amorphous InGaZnO4 of low density (4.75 g/cm³), O atom (bonded to 2 Ga and 1 Zn; 3.07 Å from the defect) at interstitial H (charge -1; as a hydroxyl; nearest metals Ga at 2.4 Å, Ga at 2.5 Å, Zn at 2.5 Å, Zn at 3.2 Å and In at 3.4 Å); r2SCAN (remark: not checked against measurements; a learned potential made the glass; metals trap two of the electrons, and in HSE06 such forms are almost never as stable as charge +1; includes a lasting rearrangement of the glass; without the cell's charged background, about 0.2 eV higher per unit of positive charge; with the core hole its sign may differ); O 1s binding energy shift in the initial-state approximation, relative to the O mean in the pristine film: 0.34 eV; O 1s binding energy shift without final-state effects, relative to the same atom in the absence of the defect: 0.14 eV